Calculated properties

HISS predicts that osmium substituting for hafnium in monoclinic HfO2 (net spin 0 μB at charge -2 and 1 μB at charge -3) (remark: a lower electronic state was found; one charge is never the lowest (negative U); the host also self-traps holes; such values missed their lab check) has a vertical photoluminescence energy for hole capture at charge -3 of 3.55 eV.
r2SCAN gives a vacancy of Si in 3C-SiC [F-43m] (net spin 0 μB at charge 0 and 1 μB at charge -1, in a metastable form at charge -1) (remark: the spin is unsure; may be a broken-symmetry spin state; such energies were too low in their lab check) a vertical emission energy for radiative electron capture at charge state 0 of 0.32 eV, an E_opt (vertical), electron photoionization to the conduction band from charge -1 of 0.78 eV, a vertical photoluminescence energy for hole capture at charge -1 of 0.94 eV and a vertical photoionisation energy for hole release from charge state 0 of 1.41 eV.
DD-r2SCAN predicts that Si on N's site in β-Si3N4 [P63/m] (on the N site with 3 Si neighbours at a mean 1.73 Å, net spin 1 μB at charge 0 and 0 μB at charge -1, in a metastable form at charge -1) (remark: one charge is never the lowest (negative U); such values missed their lab check) has a vertical emission energy for radiative electron capture at charge state 0 of 1.35 eV, an E_opt (vertical), electron photoionization to the conduction band from charge -1 of 2.83 eV, a vertical photoluminescence energy for hole capture at charge -1 of 4.12 eV and a vertical photoionisation energy for hole release from charge state 0 of 5.60 eV.
DD-r2SCAN gives phosphorus substituting for oxygen in low quartz (O2Si) (net spin 1 μB at charge +2 and 2 μB at charge +1, in a metastable form at charge +2) (remark: it has rearranged away from the named sites; the spin is unsure; such values missed their lab check) a vertical emission energy for radiative electron capture at charge state +2 of 4.35 eV, an E_opt (vertical), electron photoionization to the conduction band from charge +1 of 10.21 eV, a vertical photoluminescence energy for hole capture at charge +1 of 0.37 eV and a vertical photoionisation energy for hole release from charge state +2 of 6.23 eV.